{"formula": "B2La3Ni13", "sg": "P6/mmm, no. 191", "xc": "DFT (r2SCAN)", "calculated band gap [eV]": 0.00}
{"formula": "K16Mo7O29", "sg": "Pm", "xc": "hybrid DFT (HSE06)", "calculated band gap [eV]": 2.41}
{"formula": "Sc3InO6", "sg": "R3", "xc": "hybrid DFT (HSE06)", "calculated band gap [eV]": 5.66}
{"formula": "LiPaO3", "sg": "C2221", "xc": "hybrid DFT (HSE06)", "calculated band gap [eV]": 3.69}
{"formula": "zinc hexafluorostannate", "sg": "R-3, no. 148", "xc": "DD-r²SCANH with spin-orbit coupling", "calculated band gap [eV]": 9.95}
{"formula": "AlBiO6RhY", "sg": "P-1, no. 2", "xc": "hybrid DFT (HSE06)", "calculated band gap [eV]": 3.15}
{"formula": "BaCaO6Ti2", "sg": "Pmc2_1, no. 26", "xc": "hybrid DFT (HSE06)", "calculated band gap [eV]": 3.86}
{"formula": "TlF3·H2O", "sg": "C2/m", "xc": "hybrid DFT (HSE06)", "calculated band gap [eV]": 4.03}
{"formula": "GeMg2N4Sn", "sg": "I-4, no. 82", "xc": "hybrid DFT (HSE06)", "calculated band gap [eV]": 2.96}
{"formula": "LaO8P2RbSr", "sg": "P6_4, no. 172", "xc": "DFT (r2SCAN)", "calculated band gap [eV]": 5.23}
{"formula": "RbBa2Sr2Ca2H5S4", "sg": "I4/mmm", "xc": "hybrid DFT (HSE06)", "calculated band gap [eV]": 3.38}
{"formula": "Pb7Tl", "sg": "Fm-3m, no. 225", "xc": "DFT (r2SCAN)", "calculated band gap [eV]": 0.00}
{"formula": "Cs2PdS12Si5", "sg": "I4/mcm, no. 140", "xc": "hybrid DFT (HSE06)", "calculated band gap [eV]": 3.21}
{"formula": "Ca2CdHg3O6", "sg": "C2/m, no. 12", "xc": "hybrid DFT (HSE06)", "calculated band gap [eV]": 3.28}
{"formula": "INa2NbO7", "sg": "Imma, no. 74", "xc": "hybrid DFT (HSE06)", "calculated band gap [eV]": 4.13}
{"formula": "Bi3O14Ta3Zn2", "sg": "R-3m, no. 166", "xc": "hybrid DFT (HSE06)", "calculated band gap [eV]": 3.63}